1. Nb2Se3 in P3m1: rVV10 formation energy -0.73 eV per atom
2. Hf2SnS5Se in Cm: PET-MAD-S 1.6+D3(BJ) (machine-learned potential) formation energy -1.41 eV per atom
3. Cd4Zn4Te3S5 in Cm: PET-MAD-S 1.6+D3(BJ) (machine-learned potential) formation energy -0.74 eV per atom
4. Mg2NiO4 in Cmmm: PBEsol formation energy -1.99 eV per atom
5. Lu4Te2SeS in P2/m: PET-OMAD-S (machine-learned potential) formation energy -1.41 eV per atom
6. CuAlSSe in Cc: PET-OMat-S (machine-learned potential) formation energy -0.72 eV per atom
7. BaMg6Al2 in P4/mmm: r2SCAN-L formation energy -0.11 eV per atom
8. zeta-Cu10Sn3 in P63/m: r2SCAN+SOC (remark: doubtful: it includes the strain energy of another functional's geometry) formation energy 0.03 eV per atom
9. Pt5Cu4 in I4/mmm: LDA (remark: doubtful: it includes the strain energy of another functional's geometry) formation energy -0.04 eV per atom
10. BaCaMn4Bi4 in Pm: optB88-vdW (remark: not the ground state; doubtful: it includes the strain energy of another functional's geometry) formation energy -0.03 eV per atom
11. Co2Ni2GeSi3 in Fmm2: PBEsol formation energy -0.45 eV per atom
12. Zr2Sn3S7Se3 in Cm: r2SCAN+rVV10 (remark: doubtful: it includes the strain energy of another functional's geometry) formation energy -1.01 eV per atom
13. Ni2CuTe4S2 in Cm: rVV10 formation energy -0.15 eV per atom
14. Ta2TiW3Mo10 in Pmmm: r2SCAN formation energy -0.11 eV per atom
15. Mo2CSi in P-6m2: PET-MAD-S 1.6 (machine-learned potential) formation energy -0.20 eV per atom
16. CsO3Br in R3m: HSE06 formation energy -0.59 eV per atom; vs experiment: formation enthalpy = -374 kJ/mol (298 K)
17. La4Ti2N4Te3S in Amm2: SevenNet-l3i5 (machine-learned potential) formation energy -1.60 eV per atom
18. Pb4Se3Te in Imm2: rMS-RPBEl (remark: doubtful: it includes the strain energy of another functional's geometry) formation energy -0.42 eV per atom
19. LaTl5S4 in C2/m: HSE06 formation energy -0.89 eV per atom
20. SrTa2O6 in C2/m: HSE06 formation energy -3.09 eV per atom
21. Mg2Zn6SeS3Te4 in Fmm2: r2SCAN formation energy -0.84 eV per atom
22. Mg2PdGa3 in P63/mmc: r2SCAN formation energy -0.38 eV per atom
23. La4Cu8As5P in C2: PET-OMat-S (machine-learned potential) formation energy -0.62 eV per atom
24. V4FeS4 in I4/m: PBEsol formation energy -0.96 eV per atom